DFT results

half-Heusler HfPtGe (space group F-43m)
functional: DFT-PBEsol
elastic stiffness c44: 82.11 GPa
νH: 0.324
longitudinal wave speed cL in a polycrystal: 4.407 km s⁻¹
aggregate shear-wave velocity VS: 2.251 km s⁻¹
θD from the mean sound velocity: 281.2 K

CuSiAsSe (space group R3m, No. 160)
functional: SevenNet-l3i5 (machine-learned potential)
elastic stiffness c44: 20.14 GPa
νH: 0.335
longitudinal wave speed cL in a polycrystal: 4.216 km s⁻¹
aggregate shear-wave velocity VS: 2.099 km s⁻¹
θD from the mean sound velocity: 252.2 K